- monoclinic ZrO₂, Ta-on-Zr substitution paired with a Mg-on-Zr substitution (TaZr–MgZr), charge 0, spin 1/2, about C1 symmetry, nucleus: Zr with 7 O at 2.06 to 2.26 Å, 2.26 Å from the atom with the most spin: HSE06 (remark: this charge is never the stable one) ⁹¹Zr nuclear quadrupole coupling constant (NQCC) -30.3 MHz, asymmetry parameter η 0.42, spin density integrated over the atom's Voronoi cell -0.013 electrons, local s-channel spin population (PAW-sphere projection) -0.003 electrons, p-projected spin magnetization within the atom's PAW sphere -0.001 electrons, integrated d spin density inside the atomic PAW sphere -0.010 electrons